First-principles data

[HSE12s+SOC] CaLa2P, (11-20) thin film, about 8 Å thick (on the ordered crystal's own axes), with Sr for the outermost Ca: work function φ = 2.69 eV
[HSE06] ordered Mg0.75Zn0.25Cu2 (Cm, #8): DOS near E_F (about ±0.4 eV) = 0.290 states/eV per atom